Computed values

With DFT-PBEsol, we obtain for AgCuF6 (R-3) a magnetic moment of 0.00 μB/atom.

With DFT (LDA), we obtain for monoclinic FeC2N2S2 (C2/m, #12) (-1.5% uniaxial strain along [100]) (remark: not the ground state) a magnetic moment of 0.57 μB/atom.

Calculations on cubic HfRuFeAl (F-43m, #216) with DFT-PBEsol yield a magnetic moment of 0.19 μB/atom.

With DFT-r2SCAN, we obtain for Na2Ni3 (C2/m) a magnetic moment of 0.37 μB/atom.

With PBEsol+SOC, we obtain for MnGa (Cmcm) a magnetic moment of 1.41 μB/atom.

Calculations on tetragonal V3O4 (I4/mmm, #139) (on the lattice of Ti3O4) with DFT-HSE06 (remark: doubtful) yield a magnetic moment of 0.39 μB/atom.

Calculations on LaNiO2 (P4/mmm) (-1.6% biaxial strain in the (001) plane) with DFT (LDA) (remark: doubtful) yield a magnetic moment of 0.00 μB/atom.

Calculations on monoclinic Ni8AgAu (P2/m, #10) with DFT-PBEsol yield a magnetic moment of 0.48 μB/atom.

Calculations on cubic TiIrCoAl (F-43m, #216) with r2SCAN-L yield a magnetic moment of 0.25 μB/atom.

With DFT-r2SCAN, we obtain for cubic CoCu4In (F-43m, #216) (remark: not the ground state) a magnetic moment of 0.34 μB/atom.

Calculations on monoclinic MnSbO2I (P2_1/m, #11) with DFT-r2SCAN (remark: not the ground state) yield a magnetic moment of 1.00 μB/atom.

With r2SCAN+SOC, we obtain for tetragonal PtNi2Co3 (P4/mmm, #123) a magnetic moment of 1.25 μB/atom.

With WC, we obtain for rhombohedral Zr2VAl3 (R-3m, #166) a magnetic moment of 0.03 μB/atom.

Calculations on Ti3Cu4 (I4/mmm) (+1% uniaxial strain along [001]) with DFT-PBEsol yield a magnetic moment of 0.05 μB/atom.

With DFT-PBEsol, we obtain for hexagonal TiBiS2 (P-6m2, #187) (+3.6% shear strain between [11-20] and [0001]) a magnetic moment of 0.09 μB/atom.

With mBEEF, we obtain for rutile VO2 (P4_2/mnm, #136) a magnetic moment of 0.33 μB/atom.